| compound | symmetry | system | functional | remark | result |
|---|---|---|---|---|---|
| formation of Ta(CH3O)2N* and CH3OH* from Ta(CH3O)3N* and H* on the nitrogen-terminated (10-11) facet of ε-TaN | - | - | r²SCAN+rVV10//rev-vdW-DF2 | this method puts whole depositions too far uphill | Δ_rE for separately adsorbed species 1.09 eV |
| a-In–Ga–Zn–O with cation ratio In:Ga:Zn = 1:3:6 | - | O vacancy holding one H (charge 0; as H on metal; the missing O was bonded to 1 Ga and 3 Zn; nearest metals Ga at 1.8 Å, Zn at 1.9 Å, Zn at 2.4 Å, Zn at 2.7 Å and Ga at 2.9 Å) | HSE06 | not checked against measurements; a learned potential made the glass; it may ionize in a larger cell | energy of charge state q minus the mean energy of states q−1 and q+1 (q is never stable when positive) 1.19 eV |
| anatase (titanium dioxide) | - | tin atom occupying a titanium lattice site (Sn_Ti) | HSE06 | the carriers may be the host's own; a charge may not be stable | maximum stable charge state 2 e |
| the reaction SiI3CH3* → SiI2CH3* + I* on Si-terminated TiSi(210) (axes b < c < a) | - | - | harmonic transition-state theory on RPBE//rev-vdW-DF2 | the saddle is mainly another motion than the bond's breaking | common logarithm of the rate constant of the back reaction in s⁻¹ per site, at 300 °C and unit coverages 4.9; log10 of the reactive sticking coefficient at 300 °C -2.5 |
| CCCC* → CCC* + C* on Si-terminated TaSi2(10-12) | - | - | harmonic transition-state theory on optB88-vdW//rev-vdW-DF2 | the same calculation in rev-vdW-DF2 missed its lab check on barriers; the surface itself rearranges; a lower minimum than the products' lies just after the saddle | common logarithm of the rate constant of the back reaction in s⁻¹ per site, at 300 °C and unit coverages 2.5 |
| reaction AlH(CH3)2* → AlH(CH3)* + CH3* on Al-terminated θ-CuAl2(001) precovered with 15.7 Al per nm² | - | cell cross-section 1.46 nm^2 | r²SCAN+rVV10//rev-vdW-DF2 | this method puts whole depositions too far uphill | Δ_rE for separately adsorbed species -0.19 eV |
| amorphous InGaZnO4 of low density (5.53 g/cm³) | - | O atom (bonded to 1 In, 1 Ga and 2 Zn; 3.38 Å from the defect) at interstitial H (charge -1; as H on metal; nearest metals Zn at 1.6 Å, In at 2.0 Å, Zn at 3.2 Å, Zn at 3.3 Å and In at 3.7 Å) | LAK on r²SCAN geometries | such values missed their lab check; a learned potential made the glass; usually not the lowest form at this charge | ¹⁷O quadrupole coupling C_Q (eQV_zz/h) -2.04 MHz |
| the gas-phase dissociative electron attachment e⁻ + Mo(CO)2(PMe3) → Mo(CO)(PMe3)⁻ + CO | - | - | PBE0-D3(BJ)//ωB97X-D3(BJ) | not checked against measurements; a ground state's spin is unsure | thermodynamic threshold (T = 0 K) 2.16 eV |
| H⁻ + SiH2F⁺ ion-pair channel of gas-phase SiH3F under electron impact | - | - | PBE0-D3(BJ)//ωB97X-D3(BJ) | not checked against measurements | thermodynamic threshold (T = 0 K) 11.39 eV |
| a-SiO2 with a surface OH coverage of 4.1 per nm² | - | reaction O-H* + MoO2Br2 → O-MoO2Br* + HBr at a full inhibitor layer of acetic acid (bound by AcOH + OH* → C2H3O2* + H2O; 3.4 per nm²), less one molecule per cell,, 10 Pa gas pressure, 1.45 nm² cell | transition-state theory on r²SCAN+rVV10 | not checked against measurements; one patch of a glass that a learned potential made; the slab has a lower form; with estimated vibrations | Arrhenius activation energy E_a with the adsorbed state as initial state, T = 400 °C 0.90 eV; log10(A / s⁻¹) for the reaction from the adsorbed state at 400 °C 13.2; decadic logarithm of the rate coefficient in s⁻¹ for reaction out of the adsorbed state at 400 °C 6.4; log10(k_rev/s⁻¹) at 400 °C 9.8; E_a,des of the gaseous product at 400 °C (Arrhenius) 0.30 eV; log10 of the prefactor of desorption of the gaseous product in s⁻¹ at 400 °C 14.7 |
| Ni on W's site in free-standing monolayer 2H-WS2 | - | - | HSE06 | such values missed their lab check | ε(+1/0) − E_v 0.34 eV; E_c − ε(+1/0) 2.02 eV; charge-state transition energy E(+1/0) on the absolute vacuum scale -5.77 eV; ε(0/-1) − E_v 1.34 eV; E_c − ε(0/-1) 1.02 eV; charge-state transition energy E(0/-1) on the absolute vacuum scale -4.78 eV |
| one F atom on free-standing monolayer h-BN with a four-atom hole (one N and its three neighbours) whose 6 rim atoms are replaced by O | - | in its as-landed position | r²SCAN+rVV10 | - | highest harmonic normal-mode frequency of the guest with all host atoms fixed 645 cm^-1; harmonic vib. freq. of the guest (2nd highest, frozen host) 268 cm^-1; ω_harm of the guest (3rd highest mode, frozen sheet) 229 cm^-1 |
| hydroxylated monoclinic ZrO2(-111), with 4.5 bridging OH per nm² | - | reaction O-HfCl3* + H2O → O-HfCl2(OH)* + HCl (co-reactant's ligand exchange; following O-H* + HfCl4 → O-HfCl3* + HCl; the grafted Hf is bonded to two O and one OH of the surface), 1.33 nm² cell | rev-vdW-DF2//r²SCAN+rVV10 | r2SCAN+rVV10 missed its lab check on barriers; a higher saddle may lie on the way; a lower path may exist; the barrier may be largely the molecule's release from another site; the products lie above the transition state; the saddle covers only part of the step | energy barrier measured from the adsorbed state 1.07 eV; ΔE_TS with reactants at infinite separation as reference -0.18 eV; overall reaction barrier, maximum energy rise from any state to a subsequent state, including product desorption 1.66 eV |
| C vacancy near the interface of SiO2 on the (0001) and (000-1) faces of 4H-SiC | - | 6.4 Å beneath the SiO2-covered (0001) Si face of 4H-SiC, interface 1, site coordinated to 4 Si | TASK | one site in one model; the same calculation in HSE06 missed its lab check | position of the +2/+1 charge transition level relative to the valence-band maximum of 4H-SiC 1.29 eV; position of the +1/0 charge transition level relative to the valence-band maximum of 4H-SiC 1.38 eV; position of the 0/-1 charge transition level relative to the valence-band maximum of 4H-SiC 2.44 eV; position of the -1/-2 charge transition level relative to the valence-band maximum of 4H-SiC 2.39 eV |
| O-site Cl in amorphous In-Zn mixed oxide ([In]:[Zn] = 1:3) | - | Fermi level at E_c, μ referenced to ½E[Cl2] and ½E[O2] | HSE06 (relaxed in HSE06) | a learned potential made the glass; not checked against measurements; some sites trap no further electrons | standard deviation of the formation energy over sites, charge state +1 0.48 eV |
| dissociative electron attachment to gas-phase GeCl2I yielding I⁻ and GeCl2 | - | - | ωB97M-V//ωB97X-D3(BJ) | not checked against measurements | thermodynamic threshold (T = 0 K) -2.28 eV |
| α-alumina | R-3c, #167 | gallium atom occupying an aluminum lattice site (Ga_Al), uncharged defects, concentration 1×10^20 cm^-3 | PBEsol (partly with r²SCAN force constants) + T-matrix and Boltzmann transport | the same calculation in r2SCAN missed its lab check | in-plane (⊥ c) lattice thermal conductivity at room temperature 31.2 W m⁻¹ K⁻¹; phonon thermal conductivity parallel to the c-axis at room temperature 31.2 W m⁻¹ K⁻¹ |
| dissociative electron attachment to gas-phase Ir(NO) giving Ir⁻ + NO | - | - | B2GP-PLYP-D3(BJ)//ωB97X-D3(BJ) | not checked against measurements; includes a large, rough spin-orbit shift | thermodynamic threshold (T = 0 K) 1.90 eV |
| initially bare rutile SnO2(110), after adsorbing 3.1 HCl per nm² | - | removal of one surface atom as H2O(g), 1.29 nm² cell | RPBE//r²SCAN+rVV10 | not checked against measurements; an upper bound; sensitive to the slab's thickness | minimum removal energy over the sites sampled, any ligands coming from the surface 2.58 eV |
| LaAlO3 perovskite | - | (001) film at +3% biaxial strain, space group Imma, pseudocubic axes a ≤ b | LDA | the same calculation in PBEsol on the r2SCAN+rVV10 structure missed its lab check | clamped-ion permittivity ε_∞,a 4.79; ion-clamped dielectric constant along b 4.79; ε_∞ along c 4.63 |
| aqueous reaction Si(CH3)3(OSi(OH)3) + H3PO4 → Si(CH3)3(OP(O)(OH)2) + Si(OH)4 | - | purely implicit solvation in pure water, undissociated molecules at 1 M | ωB97M-V/SMD//B3LYP-D4 | checked against only a few measurements | free-energy change ΔG from reactants to products at 25 °C -4.2 kJ mol⁻¹; electronic reaction energy -4.3 kJ mol⁻¹ |
| gaseous GaH2(CF3) | - | - | PBE0-D3(BJ) | - | distance from the central Ga to the ligand H atom 1.544 Å; distance from the central Ga to the ligand C atom 2.025 Å; q(Ga) of the central atom, IAO 0.60 e; Bader charge of the central Ga atom 1.25 e |
| As + I system (two neutral atoms in free space) | - | lowest state identified, negative values mean the iodine end is negative | scalar-relativistic r²SCAN | - | electric dipole moment at an internuclear distance of 0.7 Å -0.49 D; electric dipole moment at an internuclear distance of 0.8 Å -0.32 D; electric dipole moment at an internuclear distance of 0.9 Å 0.37 D; electric dipole moment at an internuclear distance of 1 Å 0.88 D; electric dipole moment at an internuclear distance of 1.1 Å 1.17 D; electric dipole moment at an internuclear distance of 1.2 Å 1.33 D |
| gaseous GeH2(AsH3) | - | name: (arsine)dihydridogermanium | ωB97M-V//ωB97X-D3(BJ) | not checked against measurements; spin-contaminated | vertical photodetachment energy of the anion in its rearranged form 1.98 eV |